Calculated properties

SevenNet-l3i5+D3(BJ) (machine-learned potential) gives a sheet of InGeS3 (P-31m) (1 layer) an energy of formation of -0.47 eV/atom.

r2SCAN predicts that Mn2FeNi (I-4m2) (remark: doubtful) has an energy of formation of 0.07 eV/atom.